Computed values

a-InGaO (In:Ga = 1:1), O atom (neighbours Ga at 2.01 Å (which has 5 O), In at 2.12 Å (5 O), In at 2.16 Å (5 O), In at 2.32 Å (5 O); 2.4 Å from the defect) at an O vacancy (charge +2; the missing O was bonded to 1 In and 2 Ga; nearest metals Ga at 1.9 Å, Ga at 2.1 Å, In at 2.4 Å, In at 3.4 Å and In at 3.6 Å), broadening of 1 eV, energy axis shifted so the ZnO peak matches experiment
functional: r2SCAN with a full core hole
remark: such values missed their lab check; a learned potential made the glass
O K-edge absorption onset at a cross section of 0.25 Mb: 532.06 eV
O K-edge XAS centroid (528–548 eV): 538.33 eV
position of the 1st of 3 absorption peaks at the O K edge: 533.5 eV
O K-edge absorption peak energy (2nd of 3 peaks): 538.0 eV
O K-edge absorption peak energy (3rd of 3 peaks): 545.1 eV

a-InZnO (In:Zn = 2:1), O atom (of those within 4 Å) whose 1s level changes most at an O vacancy (charge 0)
functional: LAK with a full core hole on r2SCAN geometries
remark: such values missed their lab check; a learned potential made the glass; some sites may ionize in a larger cell; some sites aren't minima in HSE06; some sites include a lasting rearrangement of the glass
5-site average of the K-shell photoabsorption threshold E$_{th}$ of O in 4-fold In coordination (0.25 Mb crossing, 1 eV smearing, calibrated to the experimental ZnO peak position): 531.03 eV
centroid of the O K-edge X-ray absorption spectrum between 528 and 548 eV, broadened by 1 eV, aligned to the experimental peak of ZnO and averaged over 23 sites: 538.10 eV
centre of gravity of the oxygen K-edge X-ray absorption from 528 to 548 eV, with 1 eV broadening and the energy scale set by the measured ZnO peak, smallest of 23 site values: 537.82 eV
centroid energy E$_c$ of the O K-edge X-ray absorption spectrum (integration window 528–548 eV, 1 eV broadening, measured ZnO peak as energy calibrant, largest value for 23 sites): 538.60 eV
1σ(E$_{centroid}$) for O K-edge XAS over 23 sites: 0.18 eV
O K-edge NEXAFS centroid position (528 to 548 eV, broadened by 1 eV, energy axis calibrated on the experimental ZnO peak, mean of the 7 absorbing sites with a first coordination shell of 3 In): 538.10 eV